DFT results

r2SCAN+rVV10 predicts that 40P₂O₅-20Al₂O₃-35Na₂O-5K₂O glass (mol%) (remark: a learned potential made the glass; this method failed its lab check; its conductivities tend to be low) has a 100 K thermal conductivity by the Allen-Feldman (AF) method of 0.397 W m⁻¹ K⁻¹, a 150 K thermal conductivity by the Allen-Feldman (AF) method of 0.502 W m⁻¹ K⁻¹, a 200 K thermal conductivity by the Allen-Feldman (AF) method of 0.568 W m⁻¹ K⁻¹, a 250 K thermal conductivity by the Allen-Feldman (AF) method of 0.614 W m⁻¹ K⁻¹, a 400 K thermal conductivity by the Allen-Feldman (AF) method of 0.694 W m⁻¹ K⁻¹ and a 500 K thermal conductivity by the Allen-Feldman (AF) method of 0.724 W m⁻¹ K⁻¹.
r2SCAN+rVV10 gives Si₀.₇₃Y₀.₂₇O₀.₇₈₂N₀.₇₂₂ glass (remark: a learned potential made the glass) a mass density of 3.61 g cm⁻³.
r2SCAN+rVV10 predicts that Ge₁₇S₈₃ glass (remark: a learned potential made the glass; this method failed its lab check; its conductivities tend to be low) has a 100 K thermal conductivity by the Allen-Feldman (AF) method of 0.137 W m⁻¹ K⁻¹, a 150 K thermal conductivity by the Allen-Feldman (AF) method of 0.149 W m⁻¹ K⁻¹, a 200 K thermal conductivity by the Allen-Feldman (AF) method of 0.156 W m⁻¹ K⁻¹, a 250 K thermal conductivity by the Allen-Feldman (AF) method of 0.159 W m⁻¹ K⁻¹, a 400 K thermal conductivity by the Allen-Feldman (AF) method of 0.164 W m⁻¹ K⁻¹ and a 500 K thermal conductivity by the Allen-Feldman (AF) method of 0.165 W m⁻¹ K⁻¹.
r2SCAN+rVV10 gives Bi₄₀O₆₀ glass (remark: a learned potential made the glass) a mean Born effective charge of bismuth of 3.86 e and a mean Born effective charge of oxygen of -2.57 e.
r2SCAN with HSE06's shift predicts that amorphous Ge14Sb9Te71Se6 (remark: a learned potential made the glass) has a real part of the refractive index at 1550 nm of 4.503.
r2SCAN+rVV10 predicts that Ge₃₆As₂₀Se₄₄ glass (remark: a learned potential made the glass; this method failed its lab check; its conductivities tend to be low) has a 600 K thermal conductivity by the Allen-Feldman (AF) method of 0.183 W m⁻¹ K⁻¹.
HSE06 predicts that O vacancy in amorphous InGaZnO4 (mean over sites, Fermi level at the valence band's top, against O2 molecules) (remark: this method failed its lab check; a learned potential made the glass) has a formation energy in charge state +2 of -2.32 eV and a formation energy in charge state 0 of 3.48 eV.
r2SCAN gives amorphous Co65P19Ta16 (remark: a learned potential made the glass) a harmonic specific heat at 500 K of 0.328 J/g·K and a harmonic specific heat at 600 K of 0.332 J/g·K.
r2SCAN gives 61.3Al₂O₃·38.7HfO₂ glass (remark: a learned potential made the glass) an εs of 11.007.
r2SCAN with HSE06's shift predicts that amorphous Ga52In35W13 oxide (remark: a learned potential made the glass) has a theoretical E_Tauc of 3.564 eV and a real part of the refractive index at 633 nm of 2.003.
r2SCAN gives Si₀.₇₁Sr₀.₂₉O₀.₆₅₁N₀.₇₀₆ glass (remark: a learned potential made the glass) an εs of 9.257.
r2SCAN+rVV10 predicts that 46ZrO₂·31TiO₂·16HfO₂·7Al₂O₃ glass (remark: a learned potential made the glass) has a mass density of 5.516 g cm⁻³, a tensile modulus of 144.275 GPa, a mean coordination of the cations of 6.045, an average bond length of 2.047 Å and an energy of formation of -3.519 eV per atom.
r2SCAN+rVV10 predicts that Ge₄₁S₅₉ glass (remark: a learned potential made the glass) has a mass density of 3.17 g cm⁻³.
r2SCAN+rVV10 predicts that 74SiO₂·15.6Al₂O₃·10.4TiO₂ glass (remark: a learned potential made the glass) has a harmonic specific heat at 500 K of 0.961 J/g·K and a harmonic specific heat at 600 K of 1.02 J/g·K.
r2SCAN+rVV10 gives 80SiO₂·20CaO glass (remark: a learned potential made the glass; this method failed its lab check; its conductivities tend to be low) a 600 K thermal conductivity by the Allen-Feldman (AF) method of 1.01 W m⁻¹ K⁻¹.
r2SCAN+rVV10 predicts that Ge₅₀Se₂₅S₂₅ glass (remark: a learned potential made the glass; this method failed its lab check; its conductivities tend to be low) has a thermal conductivity at room temperature from Allen-Feldman theory of 0.225 W m⁻¹ K⁻¹ and a thermal diffusivity α at room temperature of 0.147 mm²/s.
r2SCAN+rVV10 gives 21.2In₂O₃·35.2MgO·27.9SnO₂·15.8HfO₂ glass (remark: a learned potential made the glass) a mean Born effective charge of hafnium of 4.73 e, a mean Born effective charge of indium of 3.26 e, a mean Born effective charge of magnesium of 2.10 e, a mean Born effective charge of oxygen of -2.13 e and a mean Born effective charge of tin of 3.93 e.
r2SCAN predicts that W₆₂Zr₂₁N₁₇ glass (remark: a learned potential made the glass; some cells are partly ordered; this method failed its lab check) has a thermal conductivity κ at 600 K of 8.84 W m⁻¹ K⁻¹.
r2SCAN+rVV10 predicts that 46.7Al₂O₃·28La₂O₃·12.1Y₂O₃·13.1TiO₂ glass (remark: a learned potential made the glass) has a mean Born effective charge of aluminum of 2.69 e, a mean Born effective charge of lanthanum of 4.04 e, a mean Born effective charge of oxygen of -2.16 e, a mean Born effective charge of titanium of 4.11 e and a mean Born effective charge of yttrium of 3.67 e.
r2SCAN+rVV10 gives 52.6SnO₂·16.7Al₂O₃·11.5In₂O₃·19.2ZnO glass (remark: a learned potential made the glass) a harmonic specific heat at 100 K of 0.173 J/g·K, a harmonic specific heat at 150 K of 0.262 J/g·K, a harmonic specific heat at 200 K of 0.335 J/g·K, a harmonic specific heat at 250 K of 0.390 J/g·K, a harmonic specific heat at room temperature of 0.431 J/g·K and a harmonic specific heat at 400 K of 0.485 J/g·K.
r2SCAN gives a Se dopant on a Hf site in Hf₃₃.₃₃O₆₆.₆₇ glass (mean of the individual site values) (remark: the same calculation in HSE06 failed its lab check; a learned potential made the glass) a (+2/+1) double donor level above the valence band of 1.23 eV, a (+1/0) donor level above the valence band of 0.29 eV, an acceptor ionization energy (0/-1) of 2.76 eV and a (+2/0) transition level above the valence band of 0.76 eV.
r2SCAN+rVV10 predicts that amorphous Zn77Ge13Si10 oxide (remark: a learned potential made the glass) has a mass density of 5.12 g cm⁻³.
r2SCAN+rVV10 predicts that B₅₉N₁₄H₂₇ glass (at.%, 2.428 g/cm3) (remark: a learned potential made the glass; the glass is under strong stress; the alloy has partly unmixed) has a pressure in the simulation cell of 20.8 GPa.
r2SCAN gives 65.6HfO₂·23.3ZrO₂·11.1Y₂O₃ glass (remark: a learned potential made the glass) an εs of 19.524.